DFT results

Q: What does r²SCAN give for β-MoB (space group Cmcm)?
A: The states at the Fermi level is 0.43 per eV per atom.

Q: What does r²SCAN give for tetragonal FeMnLaC2 (space group I-4m2, No. 119)?
A: The states at the Fermi level is 0.38 per eV per atom.

Task: estimate the r²SCAN result for Zr3Cu4Ga4 (space group Immm).
Answer: states at the Fermi level 0.31 per eV per atom

Task: estimate the r²SCAN result for orthorhombic AlZn3Ca3 (space group Cmcm, No. 63).
Answer: states at the Fermi level 0.52 per eV per atom

Task: estimate the r²SCAN result for Ba2AgZnSn2 (space group P-6m2).
Answer: states at the Fermi level 0.39 per eV per atom

Q: What does r²SCAN give for tetragonal PdRh5 (space group P4/mmm, No. 123)?
A: The states at the Fermi level is 1.49 per eV per atom.

Q: What does r²SCAN give for monoclinic YCa2SrS4 (space group P2/m, No. 10)?
A: The states at the Fermi level is 0.23 per eV per atom.

Task: estimate the r²SCAN result for BaPtZn2P (space group I4mm).
Answer: states at the Fermi level 0.31 per eV per atom

Task: estimate the r²SCAN result for tetragonal InCu3S4 (space group I-42m, No. 121).
Answer: states at the Fermi level 0.73 per eV per atom

Q: What does r²SCAN give for monoclinic Ga2ZnCu6 (space group C2/m, No. 12)?
A: The states at the Fermi level is 0.26 per eV per atom.

Q: What does r²SCAN give for tetragonal InCu3Sr2Ge4 (space group P-4m2, No. 115)?
A: The states at the Fermi level is 0.30 per eV per atom.

Task: estimate the r²SCAN+rVV10 result for monoclinic La6S5 (space group C2/m, No. 12).
Answer: states at the Fermi level 0.57 per eV per atom

Q: What does r²SCAN give for trigonal Zn2Pt2CaBa (space group P-3m1, No. 164)?
A: The states at the Fermi level is 0.35 per eV per atom.

Q: What does r²SCAN give for cubic Zn2TiMg (space group Fm-3m, No. 225)?
A: The states at the Fermi level is 0.40 per eV per atom.

Task: estimate the r²SCAN+rVV10 result for monoclinic PdY6Te5 (space group C2/m, No. 12).
Answer: states at the Fermi level 0.32 per eV per atom

Task: estimate the r²SCAN+rVV10 result for orthorhombic SnPb2GeS5 (space group Cmc21, No. 36).
Answer: states at the Fermi level 0.039 per eV per atom